A two-dimensional crystal of Po2Bi2S in R-3m (1L) was studied in DFT (LDA), where its formation energy equals -0.2 eV/atom.
A Ta_Mg center (4-fold site) in magnesium orthosilicate in Cmc2_1 (site fraction 1/12) was studied in DFT-PBEsol, where its M_tot per cell equals 1 μB and its largest atomic spin magnetic moment equals 0.508 μB.
The (110) surface of LaYAgZn in F-43m (12.9 Å film) was studied in DFT-HSE06, where its DOS within ~0.2 eV of E_F equals 0.753 states/eV per atom.
Within HSE12s, a slab model of the (11-20) surface of Zr2WVC4 (zirconium tungsten vanadium carbide) (≈8 Å thick, Zr → Nb substitution at the outermost Zr sites) (remark: doubtful: the cells may differ in a second way, such as a distortion that only some of them made, so their differences needn't come from the stated change) is found to have a DOS within ~0.2 eV of E_F of 0.342 states/eV per atom.